cubic intermetallic Ni<sub>4</sub>In<sub>5</sub>Ga<sub>3</sub> (P-43m, No. 215) by MACE-MPA-0 (machine-learned potential) -> K<sub>0</sub> 77 GPa
trigonal Ga<sub>2</sub>SeS (P-3m1, No. 164) by PET-OMAD-S+D3(BJ) (machine-learned potential) -> cell volume per atom 22 Å3/atom
tetragonal La<sub>2</sub>ScFeO<sub>6</sub> (lanthanum scandium iron oxide) (P4/mmm, No. 123), pressure: 5 GPa by HSE06 (remark: doubtful) -> net magnetization 0.2 μB per atom
β-NaS (P63/mmc), +1% biaxial strain in the (0001) plane by GW (G₀W₀@PBEsol) -> computed E<sub>g</sub>^dir 2.865 eV